First-principles data

Compound; Space group; Functional; Remark; E_f [eV atom⁻¹]
SrBiSeS; R3m, #160; TPSS; doubtful: it includes the strain energy of another functional's geometry; -1.07
NaTiS2 (sodium titanium disulfide); P-3m1, #164; DFT (r2SCAN); -; -1.59